At the HSE06@PBE level, ordered In0.5Ga0.5P0.5As0.5 [R3m, rhombohedral] (under biaxial strain of +1% in the (0001) plane, other dimensions fixed) shows a computed Eg (direct) of 0.457 eV.
At the HSE06@PBE level, beta-NaFeO2-type ZnGeN2 ((001)-plane biaxial strain: +3%) shows a computed Eg (direct) of 2.819 eV. In experiments on unstrained ZnGeN2 (Pna21), the band gap is 3.3 eV (approximate value).
At the PBE0 level, MoSSe [P-6m2, hexagonal] ((0001)-plane biaxial strain: -2%) shows a computed Eg (direct) of 2.285 eV.
At the GGA-PBE level, ordered Sn0.25Ge0.25Si0.5O2 [Pm, monoclinic] (under biaxial strain of +2% in the (010) plane, other dimensions fixed) shows a computed Eg (direct) of 1.643 eV.
According to HSE, B3P2As [Cmc21, orthorhombic] has a computed Eg (direct) of 2.057 eV.
According to PBEsol+D3(BJ), ZnSiO3 [Cm, monoclinic] has a computed Eg (direct) of 1.062 eV.
According to HSEsol, WIn6O12 [R-3, rhombohedral] has a computed Eg (direct) of 3.616 eV.
At the GGA-PBE level, a sheet of GaTe shows a computed Eg (direct) of 1.694 eV.
At the GGA-PBE level, Cu2O [Pn-3m, cubic] shows a computed Eg (direct) of 0.385 eV. Measurements on it find a band gap of 2.2 eV (direct).
At the PBE0@PBE level, ordered MgSi0.75Ge0.25N2 [P1, triclinic] shows a computed Eg (direct) of 6.204 eV.
According to PBE0, RuSe2 [Pnnm] (-2.4% uniaxial strain along [010]) has a computed Eg (direct) of 2.646 eV.
At the GGA-PBEsol level, Pb4Se3S [Pm-3m] shows a computed Eg (direct) of 0.241 eV.
At the HSE06+D3(BJ)-ATM level, ordered Cd0.5Zn0.5Se0.5Te0.5 [R3m, rhombohedral] ((10-10)-plane biaxial strain: -3.6%) shows a computed Eg (direct) of 1.501 eV.
According to HSE06@PBE, CaGa2P2 [P63/mmc] (+2.4% biaxial strain in the (0001) plane, other dimensions held) (remark: doubtful: the step to a band edge, which was taken from another method's bands, may not hold here) has a computed Eg (direct) of 0.809 eV.
At the HSEsol level, ZnSe shows a computed Eg (direct) of 2.380 eV. Measurements on it find a band gap of 2.67 eV (zincblende).
At the HSE06@PBE level, ordered Ga0.6Al0.4Sb0.4As0.6 [Imm2, orthorhombic] shows a computed Eg (direct) of 1.014 eV.